Computed values

Within PBEsol, neutral antisite Pt on the Ag sublattice in ZrPt6Ag (P4/mmm) (32-atom supercell) is found to have a density of states N(E) averaged over approximately EF ± 0.4 eV of 0.806 states/eV per atom.
Within PBEsol, HfZrBi (Pnma) is found to have a softest optical mode frequency at q = 0 (negative if unstable) of 29.88 cm^-1.
As substituting for O in magnesium aluminate (MgAl2O4) (I41/amd) (1 out of 16) was studied in MACE-MPA-0 (machine-learned potential), where its substitution energy equals 9.7 eV.
Neutral antisite Ga on the Sc sublattice in MgScCu2Ga2 (P-3m1) (36-atom supercell) was studied in r2SCAN, where its density of states N(E) averaged over approximately EF ± 0.4 eV equals 0.349 states/eV per atom.
Within rVV10, Bi substituting for Se (site 3 of 3) in NbMoSe3Te (P-3m1) (1 in 18) is found to have a substitution energy of 1.8 eV.
Within HSE06, a Ba2PtPd(100) slab (P21/m) (11.4-Å-thick slab) is found to have a work function of 2.5 eV.
Within HSE06, BaIn6AlGa (P4mm) is found to have a calculated electronic band gap of 0.0 eV.
Within r2SCAN, Ba4GeTeIBr (P2/m) is found to have a volume of 43 Å3/atom.
Within PBEsol, a neutral W monovacancy (next to 9 Al and 3 Cu) in W2AgCuAl8 (P312) (36-atom cell, μi = μi(pure element)) is found to have a defect formation enthalpy ΔHf of 1.3 eV.
HgPbTe2 (P4/mmm) was studied in SCAN+rVV10, where its volume equals 31 Å3/atom.
Within OFR2, Sr7Ag3 (P63mc) is found to have a density of states N(E) averaged over approximately EF ± 0.4 eV of 0.907 states/eV per atom.
Within PET-OMAD-S (machine-learned potential), WTi2VC4 (R3m) is found to have a volume of 10 Å3/atom.
a CsReCl6(11-20) slab (R-3) (14.0-Å-thick slab) was studied in HSE06, where its magnetic moment equals 0.2 μB/atom.
Within optB88-vdW, AgGa4Al3 (C2/m) is found to have a calculated electronic band gap of 0.0 eV.
a MnAuAg(110) slab (I4mm) (4.7-Å-thick slab) was studied in PBEsol, where its magnetic moment equals 1.4 μB/atom.
Within PBEsol, Zr5NO2 (C2/c) (remark: without LO-TO splitting) is found to have a highest optical phonon frequency at Γ of 521 cm^-1.